Computed values

Within HSE06 on r2SCAN geometries, an O atom (neighbours Ga at 1.86 Å (which has 4 O), In at 2.11 Å (5 O), In at 2.11 Å (6 O); 2.78 Å from the defect) at an O vacancy (charge +2; the missing O was bonded to 3 In and 1 Ga; nearest metals In at 2.4 Å, Ga at 2.5 Å, In at 2.5 Å, In at 2.6 Å and Ga at 3.3 Å) in amorphous In-Ga oxide (In:Ga = 2:1) (remark: such values missed their lab check; a learned potential made the glass; includes a lasting rearrangement of the glass) is found to have an electric quadrupole coupling constant C_Q of the O-17 nucleus of 5.32 MHz and an electric-field-gradient (EFG) asymmetry η of 0.63.
An O atom (bonded to 1 In and 2 Ga; 3.83 Å from the defect) (the lower in coupling of 2 such) at an O vacancy holding one H (charge +1; as H on metal; the missing O was bonded to 1 In, 1 Ga and 1 Zn; nearest metals Ga at 1.8 Å, In at 2.1 Å, Zn at 2.3 Å, Ga at 3.1 Å and In at 3.7 Å) in amorphous oxide with a metal composition of In:Ga:Zn = 3:2:1 was studied in HSE06 on r2SCAN geometries (remark: such values missed their lab check; a learned potential made the glass), where its electric quadrupole coupling constant C_Q of the O-17 nucleus equals 5.36 MHz.
Within LAK on r2SCAN geometries, an O atom (bonded to 1 In, 1 Ga and 1 Zn at 1.81 to 2.12 Å) in amorphous In-Ga-Zn oxide (In:Ga:Zn = 1:4:1) (defect-free, quenched sample 6) (remark: such values missed their lab check; a learned potential made the glass) is found to have an electric quadrupole coupling constant C_Q of the O-17 nucleus of 5.12 MHz.
An O atom (bonded to 3 Ga; to 4 Ga without the defect; 2.95 Å from the defect) at an O vacancy (charge 0; the missing O was bonded to 3 Ga; nearest metals Ga at 1.5 Å, Ga at 1.8 Å, Ga at 2.4 Å, Ga at 2.9 Å and In at 3.6 Å) in amorphous oxide of In and Ga in the atomic ratio 1:5 was studied in HSE06 on r2SCAN geometries (remark: such values missed their lab check; a learned potential made the glass), where its electric quadrupole coupling constant C_Q of the O-17 nucleus equals -3.47 MHz.
Within r2SCAN with semicore states, an O atom (bonded to 3 Ga at 1.83 to 1.87 Å) in amorphous oxide of Ga and Zn in the atomic ratio 2:1 (defect-free, quenched sample 5) (remark: such values missed their lab check; a learned potential made the glass) is found to have an electric quadrupole coupling constant C_Q of the O-17 nucleus of 4.42 MHz.
An O atom (bonded to 2 In and 2 Zn; 3.19 Å from the defect) at an O vacancy holding one H (charge +1; as H on metal; the missing O was bonded to 1 In, 2 Ga and 1 Zn; nearest metals Ga at 1.8 Å, Zn at 2.2 Å, In at 2.4 Å, Ga at 3.1 Å and Zn at 3.5 Å) in amorphous oxide with a metal composition of In:Ga:Zn = 2:3:1 was studied in HSE06 on r2SCAN geometries (remark: such values missed their lab check; a learned potential made the glass; includes a lasting rearrangement of the glass), where its electric quadrupole coupling constant C_Q of the O-17 nucleus equals -3.48 MHz.
An O atom (bonded to 3 Ga at 1.85 to 1.94 Å) in amorphous oxide of In and Ga in the atomic ratio 1:2 (defect-free, quenched sample 3) was studied in LAK on r2SCAN geometries (remark: such values missed their lab check; a learned potential made the glass), where its electric quadrupole coupling constant C_Q of the O-17 nucleus equals 6.29 MHz.
An O atom (bonded to 1 In, 1 Ga and 2 Zn; to 1 In, 1 Ga and 1 Zn without the defect; 3.97 Å from the defect) at an O vacancy holding two H (charge 0; as one H on metal and a hydroxyl; the missing O was bonded to 3 In; nearest metals In at 2.0 Å, In at 2.2 Å, In at 2.3 Å, Zn at 3.0 Å and In at 3.2 Å) in InGaZnO₄ in the amorphous state was studied in LAK on r2SCAN geometries (remark: such values missed their lab check; a learned potential made the glass; includes a lasting rearrangement of the glass), where its electric quadrupole coupling constant C_Q of the O-17 nucleus equals 3.77 MHz.
Within r2SCAN with semicore states, an O atom (bonded to 2 In and 2 Zn at 1.99 to 2.29 Å) in amorphous In-Zn oxide (In:Zn = 1:2) (defect-free, quenched sample 6) (remark: such values missed their lab check; a learned potential made the glass; the sign means little, as η is near 1) is found to have an electric quadrupole coupling constant C_Q of the O-17 nucleus of 0.79 MHz.
Within HSE06 on r2SCAN geometries, an O atom (bonded to 2 Ga and 2 Zn; to 2 Ga and 1 Zn without the defect; 2.44 Å from the defect) at an O vacancy holding two H (charge +2; as one H on metal and a hydroxyl; the missing O was bonded to 2 Ga and 1 Zn; nearest metals Ga at 1.7 Å, Ga at 1.9 Å, Zn at 2.3 Å, Zn at 2.7 Å and Ga at 3.4 Å) in amorphous oxide of Ga and Zn in the atomic ratio 1:1 (remark: such values missed their lab check; a learned potential made the glass) is found to have an electric quadrupole coupling constant C_Q of the O-17 nucleus of -2.65 MHz.
Within LAK on r2SCAN geometries, an O atom (bonded to 4 Zn; 2.80 Å from the defect) at an O vacancy (charge 0; the missing O was bonded to 1 In and 2 Zn; nearest metals Zn at 1.2 Å, In at 1.8 Å, Zn at 2.5 Å, Zn at 3.3 Å and Zn at 3.3 Å) in amorphous oxide with a metal composition of In:Ga:Zn = 2:1:3 (remark: such values missed their lab check; a learned potential made the glass) is found to have an electric quadrupole coupling constant C_Q of the O-17 nucleus of 1.41 MHz.
An O atom (bonded to 1 In and 2 Ga; 3.34 Å from the defect) at interstitial H (charge -1; as a hydroxyl; nearest metals Ga at 2.4 Å, In at 2.5 Å, In at 2.6 Å, Ga at 3.1 Å and In at 3.2 Å) in amorphous oxide of In and Ga in the atomic ratio 1:1 was studied in DFT (r2SCAN) (remark: such values missed their lab check; a learned potential made the glass; metals trap two of the electrons, and in HSE06 such forms are almost never as stable as charge +1; includes a lasting rearrangement of the glass), where its electric quadrupole coupling constant C_Q of the O-17 nucleus equals 6.42 MHz and its electric-field-gradient (EFG) asymmetry η equals 0.28.
Within HSE06 on r2SCAN geometries, an O atom (of a hydroxyl; neighbours Ga at 1.91 Å (which has 3 O), Ga at 2.00 Å (5 O); H at 0.963 Å; 0.96 Å from the defect) at interstitial H (charge -1; as a hydroxyl; nearest metals Ga at 2.5 Å, Ga at 2.6 Å, Ga at 3.1 Å, Ga at 3.1 Å and Ga at 3.2 Å) in amorphous Ga2O3 (remark: such values missed their lab check; a learned potential made the glass; metals trap two of the electrons; includes a lasting rearrangement of the glass) is found to have an electric quadrupole coupling constant C_Q of the O-17 nucleus of -7.07 MHz and an electric-field-gradient (EFG) asymmetry η of 0.46.
Within LAK on r2SCAN geometries, an O atom (bonded to 4 In; 3.19 Å from the defect) at an O vacancy (charge 0; the missing O was bonded to 3 In; nearest metals In at 1.7 Å, In at 1.8 Å, In at 2.1 Å, In at 3.5 Å and In at 3.8 Å) in amorphous oxide of In and Zn in the atomic ratio 5:1 (remark: such values missed their lab check; a learned potential made the glass; it may ionize in a larger cell) is found to have an electric quadrupole coupling constant C_Q of the O-17 nucleus of 1.72 MHz.
Within r2SCAN with semicore states, an O atom (bonded to 3 In at 2.14 to 2.18 Å) in amorphous oxide of In and Zn in the atomic ratio 2:1 (defect-free, quenched sample 7) (remark: such values missed their lab check; a learned potential made the glass) is found to have an electric quadrupole coupling constant C_Q of the O-17 nucleus of 4.30 MHz.
Within LAK on r2SCAN geometries, an O atom (bonded to 2 Ga and 1 Zn; 3.04 Å from the defect) at interstitial H (charge -1; as a hydroxyl; nearest metals Zn at 2.3 Å, Ga at 2.3 Å, Ga at 2.4 Å, Ga at 2.7 Å and Ga at 3.0 Å) in amorphous oxide of Ga and Zn in the atomic ratio 5:1 (remark: such values missed their lab check; a learned potential made the glass; metals trap two of the electrons; includes a lasting rearrangement of the glass) is found to have an electric quadrupole coupling constant C_Q of the O-17 nucleus of 4.90 MHz.
An O atom (bonded to 1 Ga and 3 Zn; 3.51 Å from the defect) at an O vacancy (charge +2; the missing O was bonded to 1 Ga and 3 Zn; nearest metals Zn at 2.3 Å, Zn at 2.8 Å, Zn at 3.3 Å, Zn at 3.3 Å and Zn at 3.6 Å) in amorphous oxide of Ga and Zn in the atomic ratio 1:2 was studied in HSE06 on r2SCAN geometries (remark: such values missed their lab check; a learned potential made the glass; includes a lasting rearrangement of the glass), where its electric quadrupole coupling constant C_Q of the O-17 nucleus equals 2.98 MHz.